{"compound": "one Se atom on free-standing monolayer 1H-WSe2 with two Se vacancies, one in each face and as close as they can be", "method": "r2SCAN+rVV10", "remark": "barely checked against measurements", "binding energy (at its deepest site, against the free atom, positive if bound) [eV]": 5.06, "energy relative to an adatom on the pristine sheet (at its deepest site) [eV]": -3.80}
{"compound": "tin-doped cubic BN (space group F-43m), 3.12% B-site substitution, 2.7×10²¹ cm⁻³", "system": "non-SOC calculation, ordered array of neutral impurities, host at its undoped r2SCAN lattice constants", "method": "TASK on r2SCAN geometries", "remark": "the same calculation in HSE06 missed its lab check", "computed change in the band gap on doping (between the host-like band edges) [eV]": -0.228}
{"compound": "a-InGaO (In:Ga = 1:1)", "system": "O atom (bonded to 3 Ga; 3.45 Å from the defect) at an O vacancy (charge 0; the missing O was bonded to 1 In and 2 Ga; nearest metals Ga at 1.5 Å, Ga at 1.7 Å, In at 2.3 Å, In at 3.5 Å and In at 3.6 Å)", "method": "HSE06 on r2SCAN geometries", "remark": "such values missed their lab check; a learned potential made the glass", "quadrupole coupling C_Q of ¹⁷O [MHz]": 3.28}
{"compound": "zircon-type HfO4Si", "system": "C interstitial migration, path: the lowest for long-range travel along one line, charge +4", "method": "r²SCAN", "remark": "a rival form or path lies close; not checked against measurements", "migration barrier at a hydrostatic volume change of -1.5% [eV]": 2.141, "migration barrier at a hydrostatic volume change of +1.5% [eV]": 2.105, "migration barrier at -2% biaxial strain in the (001) plane [eV]": 2.148, "migration barrier at +2% biaxial strain in the (001) plane [eV]": 2.098, "migration barrier at -1% strain under uniaxial stress along [100] in the most favourable orientation [eV]": 2.059, "migration barrier at +1% strain under uniaxial stress along [100] in the most favourable orientation [eV]": 2.040}
{"compound": "C_Si + H near the 4H-SiC/SiO2 interface (polar faces)", "system": "6.4 Å deep in 4H-SiC, interface 2, C-face (000-1) 4H-SiC/SiO2", "method": "HISS", "remark": "one site in one model; the passivant doesn't stay bonded at the defect; not checked against measurements", "passivation reaction energy (negative if exothermic) exchanging atoms with H2 molecules (Fermi level at mid-gap of 4H-SiC) [eV]": 0.54}
{"compound": "NF3 adsorbed on hydroxylated β-Ga2O3(010), with 5.8 terminal OH and 5.8 bridging OH per nm²", "system": "coverage 0.73 per nm², intact", "method": "ωB97M-V//r2SCAN+rVV10", "remark": "not checked against measurements; at best metastable, as a reacted form is lower in r2SCAN+rVV10", "adsorption energy (negative if bound) [eV]": -0.34}
{"compound": "gas-phase abstraction Sc(Me-amd)3 + H → Sc(CH3NC(CH3)NCH2)(Me-amd)2 + H2", "system": "Me-amd: N,N'-dimethylacetamidinate", "method": "ωB97X-D3(BJ)", "Hirshfeld charge on the Sc in the first product [e]": 0.52, "H-H distance (new bond in the second product) [Å]": 0.76, "H-H Mayer bond order (new bond in the second product)": 1.00}
{"compound": "gaseous W(CO)4(NMe3)", "system": "name: tetracarbonyl(trimethylamine)tungsten", "method": "ωB97M-V//ωB97X-D3(BJ)", "change in the cation's energy on relaxing from the neutral's geometry (the cation is rearranged) [eV]": -0.36, "change in the anion's energy on relaxing from the neutral's geometry [eV]": -0.34}
{"compound": "Si", "space_group": "Fd-3m, cubic", "system": "Lomer edge dislocation with an Ag interstitial, Burgers vector 1/2⟨110⟩, line along ⟨110⟩, glide plane (001), core structure: 5/7 ring, one defect per 15.4 Å of line", "method": "HSE06 on r2SCAN geometries", "remark": "the same calculation in r2SCAN missed its lab check; the crystal between the cell's cores is strongly sheared", "binding energy to the dislocation (positive if they attract, charge +1) [eV]": 1.27}
{"compound": "MgO", "space_group": "Fm-3m", "system": "N on O's site next to a vacancy of O, charge +2, spin 1/2, about C2 symmetry, nucleus: Mg with 5 O at 2.03 to 2.11 Å and 1 N at 2.19 Å, 2.19 Å from the atom with the most spin, mean of 2 alike", "method": "r2SCAN on HSE06 geometries", "quadrupole coupling eQVzz/h of ²⁵Mg [MHz]": 2.48, "net spin on the atom (in its Voronoi cell) [electrons]": 0.035}
{"compound": "rutile GeO2", "system": "O vacancy, neutral defects, 1 × 10²⁰ cm⁻³, directionally averaged", "method": "HSE06 (partly with r2SCAN force constants) + T-matrix and Boltzmann transport", "remark": "the same calculation in r2SCAN missed its lab check; a lower structure may have been missed; this charge state may not be the stable one", "lattice thermal conductivity at 300 K (free paths limited by boundaries to 20 nm) [W/(m K)]": 13.0, "lattice thermal conductivity at 300 K (free paths limited by boundaries to 100 nm) [W/(m K)]": 20.8, "lattice thermal conductivity at 300 K (free paths limited by boundaries to 1000 nm) [W/(m K)]": 29.4}
{"compound": "bare α-Al2O3(0001)", "system": "surface O atom (bonded to 3 Al, and to S of the adsorbate; level with the adsorbate-free surface's top heavy atom) beside intact adsorbed SF4, coverage 0.73 per nm²", "method": "r2SCAN+rVV10", "remark": "partly dissociated, with a bond stretched by over 18%; at best metastable, as a reacted form is lower", "shortest bond length O-Al [Å]": 1.78, "longest bond length O-Al [Å]": 2.08, "bond length O-S (to the adsorbate) [Å]": 2.04}
{"compound": "β-Si3N4(0001) surface with 6.0 NH2/nm² and 6.0 NH/nm²", "system": "reaction N-SiH(NMe2)2* + N → N-SiH(NMe2)(NMeCH2)* + NH (hydrogen abstraction by a radical; following N-H* + SiH(NMe2)3 → N-SiH(NMe2)2* + HNMe2; the grafted Si is bonded to one NH of the surface), 1.50 nm² surface cell", "method": "transition-state theory on r2SCAN+rVV10", "remark": "not checked against measurements; the products lie above the transition state", "log10 of the rate constant of crossing the barrier in s⁻¹ (from the adsorbed state, 300 °C)": 10.2}
{"compound": "AlNTi2", "space_group": "P6_3/mmc, hexagonal", "system": "V_Ti–Cl complex, Cl with 3 Ti neighbors, one Al vacates its site to form the antisite Al_Ti, incl. vacancy formation, μ_Cl from the HCl/H2 couple, μ_Ti from pure Ti", "method": "r²SCAN", "remark": "not checked against measurements", "solution energy (without zero-point energy) [eV]": 4.01, "solution energy (with zero-point energy) [eV]": 4.01}
{"compound": "SiO2/Ge(001) interface with a nearby oxygen vacancy", "system": "0.4 Å into Ge from interface 2, 2-fold Ge-coordinated site", "method": "r²SCAN", "remark": "one site in one model; one charge is only metastable; the same calculation in HSE06 missed its lab check", "transition level above valence band of Ge (0/-1) [eV]": 1.47, "transition level above valence band of Ge (0/-2) [eV]": 0.85}
{"compound": "monoclinic HfO2", "system": "S-Li pair (S_O–Li_i), charge state +1, at the O site coordinated by 3 Hf at 2.04–2.14 Å", "method": "r²SCAN", "remark": "such values missed their lab check", "initial-state O 1s binding-energy shift from the perfect crystal (one atom 3.1 Å from the defect's centre, the higher in value of 2 sorts there) [eV]": 0.39, "initial-state O 1s binding-energy shift from the perfect crystal (one atom 3.2 Å from the defect's centre) [eV]": 0.17, "initial-state O 1s binding-energy shift from the perfect crystal (one atom 3.9 Å from the defect's centre, the lower in value of 2 sorts there) [eV]": 0.08, "initial-state O 1s binding-energy shift from the perfect crystal (one atom 3.9 Å from the defect's centre, the higher in value of 2 sorts there) [eV]": 0.19, "initial-state O 1s binding-energy shift from the perfect crystal (one atom 4.0 Å from the defect's centre) [eV]": 0.55}
{"compound": "bare Ta(110)", "system": "surface Ta atom (bonded to 10 Ta, and to 3 C and N of the adsorbate; 0.1 Å above the adsorbate-free surface's top heavy atom) beside intact adsorbed pyridine, coverage 0.81 per nm²", "method": "r2SCAN ΔSCF on r2SCAN+rVV10 geometries", "remark": "its lab check passed, but had no case like this", "core-level Ta 4f7/2 binding energy (from the Fermi level, calibrated to one measured line) [eV]": 22.17, "core-level Ta 4f7/2 binding-energy shift (relative to the substrate's own line) [eV]": 0.60, "initial-state part of the Ta 4f7/2 shift (relative to the substrate's own line) [eV]": 0.56, "final-state (screening) part of the Ta 4f7/2 shift (relative to the substrate's own line) [eV]": 0.04}
{"compound": "cubic diamond (C)", "system": "Mg–vacancy pair (MgC–VC), charge +1, spin 3/2, about C2h symmetry, nucleus: C with 4 C at 1.54 to 1.56 Å, 4.46 Å from the atom with the most spin, mean of 8 alike", "method": "DD-PBE0 on HSE06 geometries", "remark": "a state with opposed spins is lower; the ground state is unsure", "isotropic ¹³C hyperfine coupling a [MHz]": 5.22, "axial ¹³C hyperfine coupling b (A∥ = a + 2b) [MHz]": 0.91, "net spin on the atom (in its Voronoi cell) [electrons]": 0.019}
{"compound": "InN (P63mc) with C on 1.39% of the In sites (4.5×10²⁰ cm⁻³)", "system": "periodic array of neutral dopants, at the undoped r2SCAN lattice, site symmetry m", "method": "r²SCAN", "remark": "not checked against measurements", "lattice strain along c if the cell were freed [%]": -0.347, "lattice strain perpendicular to c if the cell were freed [%]": -0.092, "linear lattice strain per dopant density [Å³]": -3.97}
{"compound": "an O vacancy holding one H in amorphous In-Si oxide (In:Si = 5:1)", "system": "mean over sites", "method": "HSE", "remark": "a learned potential made the glass; not checked against measurements; the RPA puts such levels lower in energy; some of its traps are shallow in r2SCAN, and may ionise in a larger cell; leaves out sites that trap nothing; at some sites another trap is over 1 eV lower", "transition level below conduction band (+1/-1) [eV]": -0.97, "transition level below conduction band (+1/-1, after any downhill hop at each charge) [eV]": -1.15}
{"compound": "amorphous In-Ga-Zn-O (In:Ga:Zn = 2:1:2)", "system": "O atom (bonded to 1 In, 1 Ga and 2 Zn; 3.09 Å from the defect) at an O vacancy holding one H (charge -1; as H on metal; the missing O was bonded to 2 In and 1 Ga; nearest metals Ga at 1.6 Å, In at 1.6 Å, In at 2.8 Å, Ga at 3.2 Å and Zn at 3.5 Å)", "method": "r²SCAN", "remark": "such values missed their lab check; a learned potential made the glass; it may ionize in a larger cell; metals trap two of the electrons, and in HSE06 such forms are almost never as stable as charge +1; the sign means little, as η is near 1", "quadrupole coupling C_Q of ¹⁷O [MHz]": -1.62, "field-gradient asymmetry η": 0.93}
{"compound": "O3 on a GaN(0001) slab with 75% as many Cl as top Ga atoms", "system": "coverage 0.95 per nm², reacted: 2 of its O on 1 Ga, Cl came loose from the slab, and in the surface 4 Ga-Cl bonds opened and 2 Ga-Cl bonds formed", "method": "HSE06-D3//r2SCAN+rVV10", "remark": "not checked against measurements; the slab has an unscreened polarization field; other products may be lower", "reactive adsorption energy from the gas (negative if exothermic) [eV]": -0.08}
{"compound": "aqueous half-reaction [TiOCl(H2O)4]⁺ + e⁻ ⇌ [TiCl(OH)2(H2O)3]", "method": "PBE0-D3(BJ)/SMD//B3LYP-D4 with 12 explicit outer waters", "remark": "the method's mean absolute error on like measurements is 0.19 V", "standard reduction potential vs SHE [V]": -0.37}
{"compound": "CH2NH(ads) on NiAl(100) with Al termination", "method": "RPBE//rev-vdW-DF2", "remark": "the same calculation in rev-vdW-DF2 missed its lab check", "adsorption energy (negative if bound) [eV]": -2.14, "formation energy (against CH4(g), NH3(g) and H2(g)) [eV]": 0.32}
{"compound": "otherwise clean (10-10)-oriented InN surface", "system": "reaction C2H5* + H* → C2H6(g) (recombinative desorption) at two top atoms that face each other across a trough (In-C2H5 and N-H), surface cell area 1.61 nm²", "method": "RPBE//r2SCAN+rVV10", "remark": "not checked against measurements", "reaction energy (to the separated products) [eV]": 0.64, "reaction energy (to the adsorbed products, before desorption) [eV]": 0.82, "desorption energy of the gaseous product [eV]": -0.18}
{"compound": "a-InGaZnO4 model prepared by cooling at 270 K/ps", "system": "Ga atom (with a share of the trapped electrons; neighbours O at 1.86, 1.86 and 1.87 Å; nearest metal Zn at 2.53 Å; 1.71 Å from the defect) at an O vacancy with one H 2.1 Å away (charge -1; as H on metal; the missing O was bonded to 1 Ga and 3 Zn; the metals nearest to the vacant site are Ga at 1.7 Å, Zn at 1.8 Å, Zn at 2.0 Å, Zn at 2.6 Å and Zn at 2.7 Å)", "method": "LAK ΔSCF on r2SCAN geometries", "remark": "not checked against measurements; a learned potential made the glass; it may ionize in a larger cell; metals trap two of the electrons, and in HSE06 such forms are almost never as stable as charge +1; includes a lasting rearrangement of the glass; without the cell's charged background, about 0.2 eV higher per unit of positive charge", "core-level Ga 2p binding-energy shift (relative to its element's mean in the defect-free film) [eV]": -1.50}
{"compound": "Ru(0001) (clean)", "system": "band of the rock of CH3 bonded to Al (2 modes per cell) at the reacting site before the step AlMe2* → AlMe* + Me* (earlier: AlMe3 monomer dissociates at its bond to Me), 1.0 nm² supercell", "method": "GGA-PBEsol", "remark": "not checked against measurements; one Me had left the Al atom beforehand, which the equation doesn't show; other bonds also changed, which the equation doesn't show", "infrared intensity (per cell, field normal to the surface) [km/mol]": 0.0}
{"compound": "a-InZnO (In:Zn = 2:1)", "system": "O atom (bonded to 4 In; 3.54 Å from the defect) at an O vacancy (charge +2; the missing O was bonded to 2 In and 2 Zn; nearest metals Zn at 2.1 Å, In at 2.4 Å, Zn at 2.5 Å, In at 2.7 Å and In at 3.2 Å)", "method": "r²SCAN", "remark": "such values missed their lab check; a learned potential made the glass; the sign means little, as η is near 1", "quadrupole coupling C_Q of ¹⁷O [MHz]": -2.18, "field-gradient asymmetry η": 0.92}
{"compound": "conversion of Ga(OH)2(NHGaF2(H2O))(H2O) into Ga(OH)2(NH2)(H2O) and GaF3(H2O) by reaction with HF in water", "system": "solutes in molecular (undissociated) form, 1 M in pure water, implicit solvation only", "method": "PBE0-D3(BJ)/SMD//B3LYP-D4", "remark": "checked against only a few measurements; the continuum hydrates HF too weakly", "Gibbs energy of reaction at 25 °C [kJ/mol]": -27.6}
{"compound": "monoclinic O2Zr", "space_group": "P2_1/c, monoclinic", "system": "substitutional Li on the Zr site (LiZr), charge -3, C1 symmetry, atom: the defect's Li, with 4 O as neighbours", "method": "PBEsol at r2SCAN's lattice", "single-atom (Einstein) wavenumber (stiffest axis, with all other atoms held) [cm-1]": 368}
{"compound": "bare W(110)", "system": "one impact of a neutral 25 eV H atom, incident along the normal, on a line that passes 0.87 Å from W at the top and 0.84 Å from W 2.1 Å below the top, slab at 0 K, depths below the host's highest atom, negative above it", "method": "r2SCAN molecular dynamics", "remark": "one trajectory, not a mean; leaves out the loss to the electrons, which may be larger", "kinetic energy of the projectile (at 55.2 fs) [eV]": 23.65}
{"compound": "a 6-atom Mn cluster on monolayer 1T-PtSe2", "system": "lowest form found, unreacted with the surface", "method": "rev-vdW-DF2", "remark": "the same calculation in r2SCAN+rVV10 missed its lab check; rests on an intact structure that is metastable against reacting with the surface; a cluster reacted with the surface in this method; its magnetic state differs between methods; the flat form isn't level", "binding energy per atom against free atoms (positive if bound) [eV]": 2.22}